Formula, Case, Method, Remark, Result
isolated neutral Co–Sb atom pair, "lowest electronic state found, head-on collision, vs. center-of-mass energy", scalar-relativistic CCSD(T), not checked against measurements; a point of its curve is missing, distance of closest approach at 1 eV 1.915 Å
isolated neutral Ta–Pb atom pair, "lowest electronic state found, head-on collision, vs. center-of-mass energy", scalar-relativistic CCSD(T), "not checked against measurements; lacks spin-orbit coupling, which matters here", distance of closest approach at 1 eV 2.104 Å; distance of closest approach at 3 eV 2.014 Å; distance of closest approach at 10 eV 1.822 Å; distance of closest approach at 100 eV 1.290 Å